Simulation summary

According to HSE06 + transition-state theory with a kT/h prefactor, a Si dangling bond (backed by three Si, a model of the Pb1 centre) near the interface of SiO2/Si(001) interface (0.6 Å into the Si from interface 2, total charge 0, reaction: Si• + H2 → Si-H + H) (remark: one path at one site in one model; this method missed its lab check) has a log₁₀ of the forward reaction rate (s⁻¹) including zero-point energy at 125 °C of 1.4 and a log₁₀ of the forward reaction rate (s⁻¹) including zero-point energy at 400 °C of 6.3.